- Au2Ta3(001) surface (space group No. 139), film thickness 15.2 Å: PET-MAD-S 1.6 (machine-learned potential) surface energy 1.55 J/m²
- AlH4Na(101) surface (space group No. 88), film thickness 4.5 Å: WC (remark: doubtful: it includes the strain energy of another functional's geometry) surface energy 0.21 J/m²
- F3InTl(010) surface (space group No. 12), film thickness 4.4 Å: DFT-r2SCAN surface energy 0.29 J/m²
- Mg6S5Se (space group C2/m), (010) surface, 16.6 Å film: r2SCAN+D3(BJ) (remark: doubtful: it includes the strain energy of another functional's geometry) surface energy 1.28 J/m²
- Au3Sn2Sb2 (space group C2/m), (110) surface, 8.1 Å film: BLYP (remark: doubtful: it includes the strain energy of another functional's geometry) surface energy 0.12 J/m²
- Au2SnSrZn(100) surface (space group No. 119), film thickness 11.0 Å: DFT-PBEsol surface energy 0.84 J/m²
- AuNdSb2(100) surface (space group No. 129), film thickness 6.6 Å: PET-OMat-S (machine-learned potential) surface energy 0.67 J/m²
- Au2Ba3Ge4(001) surface (space group No. 12), film thickness 9.0 Å: optB88-vdW (remark: doubtful: it includes the strain energy of another functional's geometry) surface energy 0.76 J/m²
- Sc2SbTe (space group R3m), (11-20) surface, 6.0 Å film: PET-OMat-S (machine-learned potential) surface energy 0.74 J/m²
- LaRhSi(001) surface (space group No. 198), film thickness 12.7 Å: rMS-RPBEl (remark: doubtful: it includes the strain energy of another functional's geometry) surface energy 1.33 J/m²
- Sc4SbTe3 (space group I4/mmm), (100) surface, 14.5 Å film: HISS (remark: doubtful: it includes the strain energy of another functional's geometry) surface energy 0.37 J/m²
- Ba4PPt(001) surface (space group No. 15), film thickness 12.7 Å: DFT-PBEsol surface energy 0.31 J/m²
- AuCu(110) surface (space group No. 221), film thickness 10.8 Å: DFT-HSE06 (remark: doubtful: it includes the strain energy of another functional's geometry) surface energy 1.02 J/m²
- Ni3Rh2(001) surface (space group No. 71), film thickness 12.8 Å: DFT-HSE06 (remark: doubtful: it includes the strain energy of another functional's geometry) surface energy 1.46 J/m²
- Pt2Th(100) surface (space group No. 139), film thickness 4.1 Å: DFT-r2SCAN surface energy 1.51 J/m²
- Al4LaNb2(100) surface (space group No. 139), film thickness 14.0 Å: DFT-HSE06 (remark: doubtful: it includes the strain energy of another functional's geometry) surface energy 1.65 J/m²
- EuGa2Al2 (space group I4/mmm), (100) surface, 4.2 Å film: DFT-HSE06 (remark: doubtful: it includes the strain energy of another functional's geometry) surface energy 0.97 J/m²
- Ag2CdGeSe3Te(010) surface (space group No. 8), film thickness 4.2 Å: PET-OMAD-S (machine-learned potential) surface energy 0.43 J/m²
- Cu5MgSc6(010) surface (space group No. 65), film thickness 13.8 Å: DFT-HSE06 (remark: doubtful: it includes the strain energy of another functional's geometry) surface energy 1.30 J/m²
- AlY2Zn(110) surface (space group No. 225), film thickness 5.0 Å: DFT-HSE06 (remark: doubtful: it includes the strain energy of another functional's geometry) surface energy 1.21 J/m²
- CaO (space group P63/mmc), (10-11) surface, 8.3 Å film: DFT-r2SCAN surface energy 1.33 J/m² [measured: CaO (Fm-3m): mean surface energy = 1.37 J/m² (powder, 296 K, surface enthalpy from heat of solution, heat of dissolution)]
- ClCs3F2(10-10) surface (space group No. 164), film thickness 7.6 Å: DFT-HSE06 surface energy 0.27 J/m²
- Au8Co(100) surface (space group No. 139), film thickness 4.3 Å: PET-OMat-S (machine-learned potential) (remark: not the ground state) surface energy 0.96 J/m²
- As2In3Sb(110) surface (space group No. 36), film thickness 13.0 Å: r2SCAN+D3(BJ) surface energy 0.57 J/m²
- Tl2ReCl2Br4 (space group C2/m), (110) surface, 17.2 Å film: DFT-HSE06 (remark: not the ground state) surface energy 0.03 J/m²
- Sr3GeO (space group Pnma), (100) surface, 10.6 Å film: DFT-r2SCAN surface energy 0.64 J/m²
- O3Sr(010) surface (space group No. 41), film thickness 12.9 Å: DFT-PBEsol surface energy 0.52 J/m²
- Cr6Ta7(10-11) surface (space group No. 166), film thickness 4.2 Å: N12 (remark: doubtful: it includes the strain energy of another functional's geometry) surface energy 3.36 J/m²
- AlAsCa2Ge(010) surface (space group No. 11), film thickness 16.9 Å: PBEsol+D3(BJ) (remark: doubtful: it includes the strain energy of another functional's geometry) surface energy 1.15 J/m²
- Co2Mn(010) surface (space group No. 63), film thickness 19.0 Å: DFT-PBEsol surface energy 3.45 J/m²
- Ag4La5Sn(110) surface (space group No. 123), film thickness 10.5 Å: DFT-HSE06 (remark: doubtful: it includes the strain energy of another functional's geometry) surface energy 0.75 J/m²
- AgAuLaPd(11-20) surface (space group No. 160), film thickness 9.2 Å: DFT-HSE06 (remark: doubtful: it includes the strain energy of another functional's geometry) surface energy 0.94 J/m²